Computed values

Compound & Symmetry & Case & Method & Result \\
\hline
rutile TiO2 & P4_2/mnm & -1% isotropic strain within the (001) plane & GGA-PBEsol & energy relative to the unstrained cell 2.746 meV/atom; mean in-plane stress, positive in tension -3.823 GPa \\
ZrSiO4 & P6_3mc & (0001) in-plane biaxial strain of +3%, no out-of-plane cell relaxation & rigid-ion Morse (force field) & energy relative to the unstrained cell 30.27 meV/atom; mean in-plane stress, positive in tension 6.254 GPa \\
SeS2 & C2 & +1% isotropic strain within the (010) plane & LDA & energy relative to the unstrained cell 0.849 meV/atom; mean in-plane stress, positive in tension 0.801 GPa \\
GaAlPSb & R3m & +2% isotropic strain within the (0001) plane & MACE-MPA-0 (machine-learned potential) & energy relative to the unstrained cell 7.817 meV/atom; mean in-plane stress, positive in tension 2.474 GPa \\
TaAs & I41md & +1.6% biaxial strain in the (001) plane & GGA-PBEsol & energy relative to the unstrained cell 8.593 meV/atom; mean in-plane stress, positive in tension 5.319 GPa \\
TiSn2S4Se2 & P3m1 & under +6.75% shear between [1-100] and [0001] & r2SCAN+D3(BJ) & energy relative to the unstrained cell 3.757 meV/atom; shear stress 0.825 GPa \\
ordered SnS1.25Se0.75 & Cm & uniaxially strained by -2.4% along [010] & GGA-PBEsol & energy relative to the unstrained cell 3.402 meV/atom; uniaxial stress, positive in tension -1.828 GPa \\
Ge2Si3C3Sn2 & R3m & -1% isotropic strain within the (0001) plane & GGA-PBEsol & energy relative to the unstrained cell 2.419 meV/atom; mean in-plane stress, positive in tension -2.306 GPa \\